| Formula | Symmetry | System | Theory | Remark | Formation energy [eV] |
|---|---|---|---|---|---|
| MgCu | P4mm | neutral Mg-on-Cu antisite (13-fold site), 24-atom cell, Cu-rich | PET-OMat-S (machine-learned potential) | - | 0.37 |
| RuZrO₄ | Cmmm, orthorhombic | neutral zirconium vacancy defect (Vac_{Zr}), 24-atom simulation cell, with respect to the elemental phases | GGA-PBEsol | doubtful: it includes the strain energy of another functional's geometry | 10.29 |
| ordered Ga₀.₂₅Al₀.₇₅N | Pmn2₁, orthorhombic | neutral aluminum-on-gallium antisite (Al_{Ga}), 32-atom simulation cell, with respect to the elemental phases | GGA-PBEsol | - | -1.81 |
| ThTe₂I₂ | C2/m, monoclinic | neutral tellurium vacancy defect (Vac_{Te}) (site 2 of 2), 30-atom simulation cell, with respect to the elemental phases | rVV10 | - | 0.61 |